Computed values

Q: What does r2SCAN give for the (0001) surface of Tl2Hf5TaSb3S18 [P321] (remark: may be polar)?
A: The surface energy per unit area is 0.1 J/m^2.

Task: estimate the r2SCAN result for the (0001) surface of Ti2O2N [P-3m1].
Answer: surface energy per unit area 0.1 J/m^2

Task: estimate the r2SCAN+rVV10 result for a Ba4P2S(112) slab [I-42d, no. 122].
Answer: surface energy per unit area 0.7 J/m^2

Q: What does r2SCAN give for a MoZr2C3(10-12) slab [P6_3/mmc, no. 194]?
A: The surface energy per unit area is 2.3 J/m^2.